Calculated properties

r²SCAN+rVV10 run on Al₄In₂N₅As [P1, #1] (remark: doubtful: it includes the strain energy of another functional's geometry) finished: mixing enthalpy with respect to P31m In₆N₅As and P31m Al₆N₅As = 19.77 meV per atom